Simulation summary

MgPtPd4 (Cmmm), (100) surface, 3.9 Å film
functional: r2SCAN
surface energy: 1.7 J/m2

Pt2Cu3Al2 (R3m)
functional: r2SCAN
density of states within about 0.4 eV of the Fermi level: 0.399 states/eV per atom

AgNiF₂(112̄0) slab (R3̄m), slab thickness = 5.8 Å
functional: r2SCAN
mean distance to the nearest neighbour: 2.115 Å
distance between the film's outermost nuclei: 4.575 Å
shortest distance between two atoms: 1.869 Å

In₄Eu, (110) surface slab, thickness ≈ 9 Å, Mg substituted for the outermost In
functional: HSE06
remark: doubtful
density of states within about 0.2 eV of the Fermi level: 0.287 states/eV per atom

ReMo₃S₄Se₄ (Pmm2), neutral selenium vacancy defect (next to 3 Mo), 24 atoms per supercell
functional: rVV10
density of states within about 0.4 eV of the Fermi level: 0.371 states/eV per atom

AuNiSr₃(110) slab (C2/m), slab thickness = 12.0 Å
functional: r2SCAN+rVV10
density of states within about 0.2 eV of the Fermi level: 0.812 states/eV per atom

NaCs₂AsBr₆ (Fm3̄m), neutral copper interstitial, 30 atoms per supercell
functional: DSH
calculated gap between filled and empty levels: 3.219 eV
net spin moment of the cell: 1 μB
largest spin moment on one atom: 0.759 μB

double perovskite TaAlSr₂O₆ (Fm3̄m), strontium-site yttrium, Y doping level: 25%
functional: TASK
calculated widest gap near the Fermi level: 4.952 eV
calculated gap between filled and empty levels: 0.000 eV

Cs₃F₂Cl(101̄0) slab (P3̄m1), slab thickness = 7.6 Å
functional: HISS
calculated band gap: 6.2 eV

Sn₂Ag₂Mg₂Sr (R3̄m)
functional: MACE-MPA-0 (machine-learned potential)
lowest optical phonon at the zone centre (negative if imaginary): 45.33 cm⁻¹

CaLaS2 (P4/mmm), (110) surface, 14.3 Å film
functional: HISS+SOC
remark: doubtful: it includes the strain energy of another functional's geometry
surface energy: 0.6 J/m2

NiBi (Cmcm), (100) surface, 7.4 Å film
functional: LDA
calculated band gap: 0.0 eV
measured: bulk NiBi (B8_1, P63/mmc): band gap = 0 eV (a metal, no gap)